- BaPtAl2 (Cmcm), neutral Al-on-Pt antisite, 32-atom cell, from the pure elements: r2SCAN+SOC energy of formation 2.48 eV
- Se2 Ti3 (I4/mmm): PET-OMAD-S (machine-learned potential) (remark: doubtful: it includes the strain energy of another functional's geometry) enthalpy of formation -0.95 eV per atom
- At3 Ca1 Cs1 (P6_3/mmc), Rb_{Cs}, substitution level 1/6: HSE06 hybrid DFT calculated largest E_g near the Fermi energy 3.534 eV, calculated HOMO-LUMO gap 3.534 eV
- Cs2 K2 O4 Os1 (C2/m), (010) face, 12.8 Å thin film: AM05 E_vac − E_CBM 1.54 eV